First-principles data

| formula | space group | system | functional | density of states within about 0.4 eV of the Fermi level [states/eV per atom] |
|---|---|---|---|---|
| orthorhombic ordered KAg4Te1.5Se1.5 | Pmm2 | Ba replacing K (19-fold site), 1/4 substitution | GGA-PBEsol | 0.288 |